gaseous ZnEt2(AsH3)⁺, doublet, cation of: (arsine)diethylzinc | ωB97X-D3(BJ) | shortest central atom–ligand distance d(Zn–C): 1.967 angstrom | longest center-to-ligand Zn–C distance: 2.251 angstrom | Zn–As separation: 2.498 angstrom | As-Zn-C bond angle (min.): 104 degrees | max. bond angle As-Zn-C: 147 degrees | angle subtended at Zn by two C atoms: 109 degrees
gaseous ZnEt2(NH3)⁻, doublet, in loosely held pieces, anion of: amminediethylzinc | ωB97X-D3(BJ) (remark: more diffuse functions might bind the anion more; the ion is at best metastable) | d_min(Zn–C): 2.029 angstrom | Zn–N separation: 3.188 angstrom
gaseous ZnEt2(NMe3)⁺, doublet, cation of: diethyl(trimethylamine)zinc | ωB97X-D3(BJ) | shortest central atom–ligand distance d(Zn–C): 1.964 angstrom | longest center-to-ligand Zn–C distance: 2.268 angstrom | Zn–N separation: 2.028 angstrom | angle subtended at Zn by two C atoms: 107 degrees | C-Zn-N bond angle (min.): 106 degrees | max. bond angle C-Zn-N: 146 degrees
gaseous ZnEt2(SMe2)⁺, doublet, cation of: (dimethyl sulfide)diethylzinc | ωB97X-D3(BJ) | shortest central atom–ligand distance d(Zn–C): 1.962 angstrom | longest center-to-ligand Zn–C distance: 2.276 angstrom | Zn–S separation: 2.345 angstrom | angle subtended at Zn by two C atoms: 110 degrees | C-Zn-S bond angle (min.): 101 degrees | max. bond angle C-Zn-S: 149 degrees
gaseous ZnMe(CF3)⁻, doublet, anion of: methyl(trifluoromethyl)zinc | ωB97X-D3(BJ) | shortest central atom–ligand distance d(Zn–C): 2.032 angstrom | longest center-to-ligand Zn–C distance: 2.116 angstrom | angle subtended at Zn by two C atoms: 119 degrees
gaseous ZnMe(iBu) | PBE0-D3(BJ) | minimum Zn-C distance from the central atom to a ligand: 1.929 angstrom | longest center-to-ligand Zn-C distance: 1.944 angstrom | IAO charge on the central Zn: 1.15 e | atoms-in-molecules (AIM) charge of the central Zn atom: 0.81 e
gaseous ZnMe(CH2Ph), name: (benzyl)(methyl)zinc | ωB97X-D3(BJ) | shortest central atom–ligand distance d(Zn–C): 1.941 angstrom | longest center-to-ligand Zn–C distance: 1.959 angstrom | angle subtended at Zn by two C atoms: 178 degrees
gaseous ZnMe(iPr) | PBE0-D3(BJ) | minimum Zn-C distance from the central atom to a ligand: 1.930 angstrom | longest center-to-ligand Zn-C distance: 1.952 angstrom | IAO charge on the central Zn: 1.15 e | atoms-in-molecules (AIM) charge of the central Zn atom: 0.80 e
gaseous ZnMe(CH2tBu), name: methyl(neopentyl)zinc | ωB97X-D3(BJ) | shortest central atom–ligand distance d(Zn–C): 1.945 angstrom | longest center-to-ligand Zn–C distance: 1.955 angstrom | angle subtended at Zn by two C atoms: 180 degrees
gaseous ZnMe(CH2SiMe3)⁻, doublet, anion of: methyl(trimethylsilylmethyl)zinc | ωB97X-D3(BJ) (remark: more diffuse functions might bind the anion more; the ion is at best metastable) | shortest central atom–ligand distance d(Zn–C): 2.014 angstrom | longest center-to-ligand Zn–C distance: 2.028 angstrom | angle subtended at Zn by two C atoms: 137 degrees
gaseous ZnMe(vinyl) | PBE0-D3(BJ) | minimum Zn-C distance from the central atom to a ligand: 1.915 angstrom | longest center-to-ligand Zn-C distance: 1.922 angstrom | IAO charge on the central Zn: 1.19 e | atoms-in-molecules (AIM) charge of the central Zn atom: 0.84 e